Computed values

amorphous form of Ga2O3, Ga atom (neighbours O at 1.84, 1.87, 1.95 and 2.31 Å; H at 1.67 Å; nearest metal Ga at 3.15 Å; 1.67 Å from the defect) at an O vacancy holding one H (charge +1; as H on metal; the missing O was bonded to 3 Ga; nearest metals Ga at 1.7 Å, Ga at 2.1 Å, Ga at 2.3 Å, Ga at 3.3 Å and Ga at 3.3 Å); HSE06 on r²SCAN geometries (remark: such values missed their lab check; a learned potential made the glass); ⁷¹Ga C_Q -22.6 MHz; EFG asymmetry parameter η 0.32
cubic gallium monophosphide, P-vacancy-assisted migration of P-site S, path: the lowest for long-range travel, charge -2; HSE06 hybrid DFT (remark: a rival form or path lies close; not checked against measurements); lowest principal value of the migration dipole tensor, P_saddle − ⟨P_ground⟩ with the ground state averaged over its orientations (positive when it dilates the lattice) -22.9 eV; intermediate principal component of the activation elastic dipole, saddle point minus orientation-averaged ground state (positive if it expands the crystal) 6.4 eV; largest principal value of the saddle-point elastic dipole tensor relative to the orientationally averaged ground-state dipole tensor (positive for lattice expansion) 8.9 eV
wurtzite AlN (P63mc), Li on Al's site, net spin 3 μB at charge +1 and 2 μB at charge 0, in a metastable form at charge 0; r2SCAN meta-GGA (remark: the spin is unsure; the carrier changes its orbital on the way; such barriers missed their lab check, and real ones can be far lower); classical thermal barrier for hole capture from the 1D configuration-coordinate model, starting charge state 0 0.09 eV
monoclinic hafnium(IV) oxide, Ti–In complex (Ti_Hf–In_Hf), lowest-energy structure taken separately for each charge; HSE06 hybrid DFT (remark: the pair may not be bound; not checked against measurements); ε(-/2-) − E_v 4.05 eV; pressure coefficient of the energy separation from the VBM up to the (-1/-2) level 23 meV/GPa; pressure coefficient of the (-1/-2) transition level relative to the conduction band, as depth below the CBM -23 meV/GPa
the reaction Si(CH3)(N(CH3)2)* → SiN(CH3)2* + CH3* on W(110); rev-vdW-DF2 (remark: this method missed its lab check); E_TS − E_IS, with the adsorbed reactant as initial state 1.00 eV
4H-carborundum, Mg–B complex (Mg_Si–B_Si), 4H polytype, charge +1, spin 1, on the quasi-cubic site of Si and the quasi-cubic site of Si, about C1 symmetry, nucleus: Si with 4 C at 1.87 to 1.90 Å, 1.87 Å from the atom with the most spin; PBEsol on HSE06 geometries; ∫(ρ↑ − ρ↓) dV over the atom's Voronoi cell 0.012 electrons
amorphous In-Ga-Zn oxide (In:Ga:Zn = 1:3:6), O atom (of a hydroxyl; neighbours Ga at 1.87 Å (which has 5 O), Zn at 2.05 Å (4 O); H at 1.022 Å; 1.02 Å from the defect) at interstitial H (charge +1; as a hydroxyl; nearest metals Ga at 2.4 Å, Ga at 2.5 Å, Zn at 2.6 Å, Zn at 2.7 Å and Ga at 2.9 Å); HSE06 on r²SCAN geometries (remark: such values missed their lab check; a learned potential made the glass); NQCC C_Q for ¹⁷O 5.15 MHz; EFG asymmetry parameter η 0.42
m-Hf0.5Zr0.5O2 (001) slab in vacuum (P21/c, 6 cation layers), Hf and Zr in alternate planes, 2×1 cell, bare, doped with 1 Ce for Hf per 53 Å² cell, dopants in the outermost cation layer at the face with the lower vacuum level before doping; one-shot HSE06 on r²SCAN+rVV10 orbitals and geometries (remark: not checked against measurements; the k-mesh can miss a band edge); vacuum level minus VBM at the face whose vacuum level was higher before doping 8.85 eV; ionization potential, face with the lower vacuum level before doping 7.74 eV; χ, face with the higher vacuum level pre-doping 4.34 eV; electron affinity of the surface that had the lower vacuum level before doping 3.23 eV; computed band gap E_g (counting any surface states) 4.5 eV
amorphous oxide with a metal composition of In:Ga:Zn = 1:1:2, O atom (neighbours Zn at 1.90 Å (which has 4 O), Zn at 1.93 Å (4 O), In at 2.14 Å (5 O)), defect-free quenched configuration #5, spectral broadening 1 eV, measured ZnO peak used as the energy calibration standard; r²SCAN with half a core hole (remark: such values missed their lab check; a learned potential made the glass); O K-edge XANES onset energy at σ = 0.25 Mb 530.99 eV; spectral centroid E_c of the oxygen K-edge absorption in the range 528 to 548 eV 538.41 eV; O K-edge NEXAFS peak position (1st of 2) 534.0 eV; O K-edge XAS peak position (peak 2 of 2) 537.6 eV
Hf0.5Zr0.5O2 (polar orthorhombic, Pca2_1) co-doped with Al on 6.25% and Ti on 3.12% of cation sites, with charge-compensating vacancies on 1.56% of the O sublattice, zero external stress, random alloy modelled by one Zr15Hf14Al2TiO63 SQS; HSE06 hybrid DFT (remark: not checked against measurements); average high-frequency dielectric constant ε_∞ 4.49
gaseous ZnEt(NCO), name: ethyl(isocyanato)zinc; binary-encounter-Bethe (BEB) theory on G0W0 levels//ωB97X-D3(BJ) (remark: not checked against measurements); electron-impact ionization rate constant (Maxwellian EEDF, T_e = 2 eV) 2.3e-16 m³/s; electron-impact ionization rate constant (Maxwellian EEDF, T_e = 3 eV) 2.1e-15 m³/s; electron-impact ionization rate constant (Maxwellian EEDF, T_e = 5 eV) 1.5e-14 m³/s; electron-impact ionization rate constant (Maxwellian EEDF, T_e = 10 eV) 8.3e-14 m³/s
sinoite (disilicon dinitride oxide), Si-site Li; r²SCAN with HSE06 band edges (remark: an unsure finite-size correction; the host's gap may be too narrow; the carriers probably lie mostly on the host's atoms); ε(3+/+) − E_v 0.63 eV
monoclinic ZrO2 (P21/c), Pd on Zr's site, net spin 0 μB at charge 0 and 1 μB at charge -1; DD-r²SCAN (remark: such values missed their lab check); vertical emission energy for radiative electron capture at charge state 0 2.20 eV; vertical defect-to-conduction-band transition energy, initial charge -1 4.69 eV
sapphire (aluminum(III) oxide), Zr–Cl complex (Zr_Al–Cl_O), charge 0, spin 1, about C1 symmetry, nucleus: O with 3 Al at 1.82 to 1.95 Å and 1 Zr at 2.31 Å, 2.31 Å from the atom with the most spin; HSE06 hybrid DFT (remark: the ground state is unsure); isotropic part of the ¹⁷O hyperfine tensor -8.59 MHz; electron–nuclear dipolar coupling constant T for ¹⁷O (A∥ = A_iso + 2T) -1.48 MHz; ∫(ρ↑ − ρ↓) dV over the atom's Voronoi cell 0.040 electrons; N_s↑ − N_s↓ in the atom's PAW sphere 0.002 electrons; integrated p spin density inside the atomic PAW sphere 0.007 electrons
silicon (110) passivated with hydrogen except at the sites involved, reaction I* + H* → HI(g) (recombinative desorption) at two bonded surface atoms (Si-I and Ge-H), simulation cell of area 1.25 nm²; transition-state theory on HSE06-D3(BJ)//r²SCAN+rVV10 (remark: r2SCAN+rVV10 missed its lab check on barriers; the products lie above the transition state; the saddle may be that of another motion); log₁₀(k/s⁻¹) for barrier crossing at 400 °C -5.2; log₁₀(k/s⁻¹) for barrier crossing at 600 °C -1.0; log₁₀(k/s⁻¹) for barrier crossing at 800 °C 1.7; log₁₀(k/s⁻¹) for barrier crossing at 1000 °C 3.6
amorphous gallium-zinc oxide (2:1 Ga:Zn), Ga atom (neighbours O at 1.84, 1.89 and 1.89 Å; H at 1.56 Å; nearest metal Zn at 3.15 Å; 1.56 Å from the defect) at an O vacancy holding two H (charge 0; as two H on metals; the missing O was bonded to 2 Ga and 1 Zn; nearest metals Ga at 2.0 Å, Zn at 2.0 Å, Ga at 2.3 Å, Ga at 3.2 Å and Ga at 3.2 Å); HSE06 ΔSCF on r²SCAN geometries (remark: not checked against measurements; a learned potential made the glass); Ga 2p binding energy relative to the average for gallium in the defect-free film -0.22 eV
ordered Mg0.5Zn0.5Se (P-4m2, tetragonal), Zn-site Ca, ordered compound, μ_i set to the pure elements; HSE06 hybrid DFT (remark: not checked against measurements); formation energy with the Fermi level at midgap -1.63 eV; most stable charge state with the Fermi level at midgap 0.00 e; formation energy at the VBM for charge state 0 -1.63 eV
CH2 on Mo(110) in the presence of preadsorbed EtCp (2.3 ligands/nm²), A = 1.75 nm²; rev-vdW-DF2 (remark: this method missed its lab check on clean surfaces); E_form using CH4 gas and H2 gas as references 0.32 eV
amorphous In-Zn oxide (In:Zn = 1:2), O atom (bonded to 4 Zn at 1.92 to 2.07 Å), defect-free, quenched sample 5; LAK on r²SCAN geometries (remark: such values missed their lab check; a learned potential made the glass); NQCC C_Q for ¹⁷O -1.35 MHz
clean Cu(100), surface Cu atom (bonded to 8 Cu, and to Cl of the adsorbate; 0.1 Å above the adsorbate-free surface's top heavy atom; one of 4 alike) beside adsorbed atomic Cl, θ = 0.99 nm⁻²; r²SCAN on r²SCAN+rVV10 geometries; Bader effective charge of copper in the ground state 0.13 e; atoms-in-molecules (AIM) charge on Cu with the core vacancy present and its charge counted 0.60 e
polar o-HfO2 with 12.5% of the cations replaced by Y and 3.12% of the O sites left vacant as compensation, film orientation (001), -2% biaxial strain, single quasi-random Hf28Y4O62 supercell, lowest unconstrained path located for switching 32 formula units; r2SCAN meta-GGA (remark: not checked against measurements); ferroelectric switching barrier 39.6 meV per formula unit
amorphous In2O3 network, one H2O molecule, at rest in the deepest energy well of a single cell, centered 2.22 Å from the closest atom of the undisturbed matrix, with a closest contact of 1.37 Å between H and O; r²SCAN+rVV10 (remark: a learned potential made the glass; for the intact gas, which may also react with the glass); sum of the net Bader charges of the molecule's atoms -0.08 e; maximum intramolecular bond length d_max 1.075 Å; displacement of the most displaced atom of the amorphous host 0.22 Å; glass deformation energy E_def 0.46 eV
amorphous indium-zinc oxide (1:5 In:Zn), Zn atom (bonded to 4 O; 3.31 Å from the defect) at an O vacancy (charge +2; the missing O was bonded to 1 In and 2 Zn; nearest metals In at 2.1 Å, Zn at 2.3 Å, Zn at 2.4 Å, Zn at 3.1 Å and Zn at 3.1 Å); r2SCAN meta-GGA (remark: such values missed their lab check; a learned potential made the glass); QCC C_Q for Zn-67 30.8 MHz; EFG asymmetry parameter η 0.54
hydrolytic Si–Si scission of SiF3-Si(SiH3)2GeH3, a cluster model for SiGe, in water, 3 additional explicit water molecules, pure water, associative pathway, not the lowest one found; r²SCAN-D4/SMD//B3LYP-D4 (remark: this method missed its lab check); largest free energy barrier at 25 °C measured from the reactants or any preceding minimum 64.4 kJ/mol
fcc Rh Σ9 (114)[1-10] symmetrical tilt grain boundary with Sn impurity, one segregated atom for every 1.23 nm² of boundary; DFT (PBEsol) (remark: the same calculation in r2SCAN missed its lab check); segregation energy at the preferred site with respect to the substitutional position in bulk Rh (negative = exothermic) -0.70 eV
hydrolytic Hf–N bond scission by H2O in aqueous solution (oxidised hafnium nitride surface modelled as a Hf(OH)3-NHHf(OH)3 cluster), hydrolysis in pure water, 3 additional explicit water molecules; LC-ωPBE-D3(BJ)/SMD//B3LYP-D4 (remark: this method missed its lab check; the change with temperature is unreliable; the metal has fewer neighbors than in many solids, so may react far more easily than its film; the metal may hold too few waters; ωB97M-V's barriers on metals are below measured ones; forms with a further bridge, which can be much lower, were left out); log₁₀(k_TST/s⁻¹) per bond (pure H₂O, 80 °C) 1.9; log₁₀(k_TST/s⁻¹) per bond (pure H₂O, 160 °C) 3.7
amorphous indium-gallium oxide (2:1 In:Ga), O atom (bonded to 2 In and 1 Ga; to 3 In and 1 Ga without the defect; 1.57 Å from the defect) at an O vacancy holding two H (charge +2; as one H on metal and a hydroxyl; the missing O was bonded to 2 In and 2 Ga; nearest metals Ga at 1.8 Å, Ga at 1.9 Å, In at 2.7 Å, In at 3.2 Å and Ga at 3.5 Å); r2SCAN meta-GGA (remark: not checked against measurements; a learned potential made the glass; includes a lasting rearrangement of the glass; without the cell's charged background, about 0.2 eV higher per unit of positive charge; with the core hole its sign may differ); initial-state contribution to the O 1s binding energy shift from the average over O atoms in the defect-free film -0.07 eV; defect-induced initial-state shift in the O 1s binding energy of the same atom -0.23 eV
β-Si3N4(0001) with 6.0 NH2 and 6.0 NH per nm², band of the scissor of NH2 bonded to Hf and Si (3 modes per cell) at the reacting site after the step N-H* + HfI4 → N-HfI3* + HI, 1.5 nm² cell; rev-vdW-DF2 (remark: such values missed their lab check in r2SCAN+rVV10; the product may have lower forms); harmonic vibrational frequency (intensity-weighted average) 1492 1/cm
SiF3-N(SiH3)2 + H3O⁺ acid hydrolysis reaction in water (Si–N cleavage, silicon nitride cluster model), with 2 extra explicit water molecules and 1 M etchant, via an associative route; ωB97M-V/C-PCM//B3LYP-D4 (remark: this method missed its lab check; ωB97M-V's Si-N barriers are far below those from measured etch rates); largest free energy barrier at 25 °C measured from the reactants or any preceding minimum 82.4 kJ/mol; per-bond log10 TST rate (rate in s⁻¹) for 1 M etchant at T = 25 °C -1.6
gaseous SiEt2Cl2, name: dichlorodiethylsilane; G0W0@ωB97X-D3(BJ)//ωB97X-D3(BJ); ionization energy of occupied level 1, counted from the highest, degenerate levels grouped 10.7 eV; ionization energy of occupied level 2, counted from the highest, degenerate levels grouped 11.6 eV; ionization energy of occupied level 3, counted from the highest, degenerate levels grouped 11.9 eV; ionization energy of occupied level 4, counted from the highest, degenerate levels grouped 12.5 eV; ionization energy of occupied level 5, counted from the highest, degenerate levels grouped 12.9 eV; ionization energy of occupied level 6, counted from the highest, degenerate levels grouped 12.9 eV
polar o-Hf0.25Zr0.75O2 with 3.12% of the cations replaced by Mg and 1.56% of the O sites left vacant as compensation, zero stress, single Zr24Hf7MgO63 SQS cell, homogeneous polarization switching with polar and spacer layers interchanged; r2SCAN meta-GGA (remark: not checked against measurements); ferroelectric switching barrier 46.2 meV per formula unit; energy offset of the reversed-polarization state from the starting state, without dopant migration 17.5 meV per formula unit; P_s = ΔP/2 along the c axis 48.1 μC/cm2
TaN (P-6m2), Pd migration by the vacancy mechanism, on N's site, paired with a vacancy of N, rich limits set by the pure elements or spontaneous vacancies, ignoring other compounds; RPBE on r²SCAN geometries (remark: the same calculation in r2SCAN missed its lab check; diffusion in real samples may be far faster); diffusion activation energy at the equilibrium vacancy concentration under Ta-rich conditions 4.96 eV; diffusion activation energy at the equilibrium vacancy concentration under N-rich conditions 6.85 eV